Calculated properties

reaction Ru(chd)(CO)3* → Ru(CO)3* + chd* on Ru(10-15) precovered with 11.8 H per nm², 1.69 nm² cell, chd: 1,3-cyclohexadiene by r²SCAN+rVV10//rev-vdW-DF2 (remark: the same calculation in rev-vdW-DF2 missed its lab check on clean surfaces' barriers; the clean surface was searched harder than the layer; DFT didn't follow the whole path; it binds differently on the clean surface; the clean surface's value is doubtful) -> energy of the transition state less that on the clean surface, both relative to the gas 2.32 eV
the reaction Si3H8* → SiH3SiH2SiH2* + H* on Si-terminated Mo3Si(110) precovered with 8.9 Si per nm², 1.35 nm² cell by optB88-vdW//rev-vdW-DF2 (remark: the same calculation in rev-vdW-DF2 missed its lab check on clean surfaces' barriers; it binds differently on the clean surface) -> energy of the transition state less that on the clean surface, both relative to the gas 1.61 eV
the reaction Ir(hfac)(CO)2* → Ir(hfac)(CO)* + CO* on Ir(111) precovered with 4.3 C2H5 per nm², 1.61 nm² cell, hfac: hexafluoroacetylacetonate by RPBE//rev-vdW-DF2 -> energy of the transition state less that on the clean surface, both relative to the gas 1.49 eV
reaction Mo((CH3)3CN)2(N(CH3)2)2* → Mo((CH3)3CN)2(CH3NCH2)(N(CH3)2)* + H* on Mo(110) precovered with 24.0 B per nm², surface cell area 1.75 nm² by RPBE//rev-vdW-DF2 (remark: the search may have missed a lower arrangement of the layer; the clean surface's cell may differ in width) -> energy of the transition state less that on the clean surface, both relative to the gas 0.16 eV
reaction Rh(EtCp)(cod)* → Rh(cyclo[C(CHCH3)CHCHCHCH])(cod)* + H* on Rh(111) precovered with 7.6 O per nm², 1.57 nm² cell, cod: 1,5-cyclooctadiene by r²SCAN+rVV10//rev-vdW-DF2 (remark: the same calculation in rev-vdW-DF2 missed its lab check on clean surfaces' barriers; the layer has a lower arrangement that the search missed; the layer rearranges into a higher form than its reference, and a lower one may exist; the search may have missed a lower arrangement of the layer; the slab's lower magnetic state isn't used; it binds differently on the clean surface) -> energy of the transition state less that on the clean surface, both relative to the gas 0.56 eV
SiH3Cl(ads) → SiH3(ads) + Cl(ads) on Si-terminated NbSi2(10-12), N(CH3)2-precovered at 3.9 nm⁻², surface cell area 1.53 nm² by RPBE//rev-vdW-DF2 (remark: the layer rearranges into a higher form than its reference, and a lower one may exist; only an estimate, as no saddle converged; it binds differently on the clean surface) -> energy of the transition state less that on the clean surface, both relative to the gas 1.23 eV